Computed values

| Crystal | Space group | Case | Method | Average volume per atom [Å³/atom] |
|---|---|---|---|---|
| AuCuPdSn | F-43m, #216 | pressurized to 5 GPa | DFT (LDA) | 15.2 |